Calculated properties

Calculations on the etch step (*O)2SiF2 + CF3(g) → (*O)SiF2(CF3) + *O• (CF3• breaking the Si-O back bond, from the Si side; once the site has reacted with 1 HF) on amorphous SiO2 with 4.1 F per nm² (at a site where one Si atom starts bonded to F at 1.56, F at 1.57, O at 1.60, O at 1.60 Å, 1.45 nm² cell) with r2SCAN+rVV10 (remark: one patch of a glass that a learned potential made; one site of one small amorphous model; the surface is metastable, as it has a lower form) yield a length of the newly formed Si-C bond in the product of 1.91 Å. Calculations on CO adsorbed on the Al/Ru termination of RuAl(110) with RPBE//rev-vdW-DF2 (remark: the same calculation in rev-vdW-DF2 missed its lab check) yield an E$_{ads}$ (negative if bound) of -1.90 eV and a formation energy relative to CH$_4$(g), H$_2$O(g) and H$_2$(g) of 0.82 eV. Calculations on an H atom (neighbours In at 1.73 Å (which has 3 O); nearest O at 2.89 and 2.91 Å) at an O vacancy holding one H (charge -1; as H on metal; the missing O was bonded to 3 In and 1 Zn; nearest metals Zn at 1.8 Å, In at 1.9 Å, Zn at 2.0 Å, In at 2.8 Å and In at 3.7 Å) in In-Zn-O in the amorphous phase (In:Zn at. ratio 1:3) with r²SCAN (remark: such values missed their lab check, which had only other elements; a learned potential made the glass; it may ionize in a larger cell; metals trap two of the electrons, and in HSE06 such forms are almost never as stable as charge +1; includes a lasting rearrangement of the glass) yield a quadrupolar coupling C_Q(²H) of 0.062 MHz and a quadrupole asymmetry parameter η of 0.10. With rev-vdW-DF2, we obtain for atomic H adsorbed on Ru/Si-terminated CsCl-type RuSi(110) precovered with 10.3 Si per nm² (cell cross-section 0.97 nm^2) a shortest interfacial H–Si bond, adsorbate H to surface Si of 1.50 Å. Calculations on an ordered monolayer of the alkyne C14H26 (R-C≡CH → RCC* + ½ H2, R = dodecyl) on bare Ni(111) (4.81 molecules per nm², 1 per cell) with r2SCAN+rVV10 on rev-vdW-DF2 geometries (remark: not checked against measurements) yield a grafting energy per molecule from the vapour onto the ungrafted surface (favourable when negative) of -2.90 eV and a work function of the bare surface of 5.02 eV. With r²SCAN, we obtain for cleavage fracture on a (01$\bar{1}$2) plane decorated with Ca_Al substitutional defects in rhombohedral aluminum(III) oxide (space group R$\bar{3}$c, #167) (corundum-type structure, 2.05 Ca per nm² or 1 per 2 primitive cells of the plane, neutral cell, cut between atomic planes 1.35 Å apart, with O outermost on both sides) (remark: on a k-mesh that may miss the band edges) a computed band gap at a rigid opening of 2.2 Å of 0.11 eV. Calculations on a Sn substitutional on B ($\mathrm{Sn_{B}}$) in cubic boron monoarsenide (energetically preferred configuration in each charge state) with r²SCAN (remark: not checked against measurements) yield a diagonal component of the isotropic elastic dipole tensor, P$_{11}$ = P$_{22}$ = P$_{33}$ (charge state +1, E$_F$ at VBM, positive for lattice expansion) of 22.0 eV. Calculations on thermal ALD of HfSi on Si-terminated HfSi(210) (axes b < c < a) from Hf(CH3)2Cp2, then SiHCl3, then H2 (doses: 10 Pa for 2 s then 100 Pa for 10 s then 100 Pa for 10 s, with 5 s purges) with a mean-field microkinetic model on RPBE//rev-vdW-DF2 (worse than guessing on published processes) (remark: this model missed its lab check; the model has no sink for the precursor's carbon, so any that stays limits growth; some by-products' volatility is assumed; no growth of HfSi; that may be false, as this functional puts deposition too far uphill; the amount may depend on the film's assumed reach) yield a net GPC (Hf, 300 °C) of 0.00 atoms/nm² and a net GPC (Si, 300 °C) of 0.00 atoms/nm².